Crystal	Space group	Functional	per-atom electron population of the occupied Tl(6s) states	Barycentre of the filled part of the Tl 6s band referenced to the valence band edge Ev [eV]	per-atom electron population of the occupied Tl(6p) states	per-atom electron population of the occupied Rh(4d) states	Barycentre of the filled part of the Rh 4d band referenced to the valence band edge Ev [eV]	per-atom electron population of the occupied Cl(3p) states
Cl₆NaRhTl₂	Fm3̄m, No. 225	r²SCAN+rVV10	2.0	-3.37	0.7	7.6	-2.12	5.4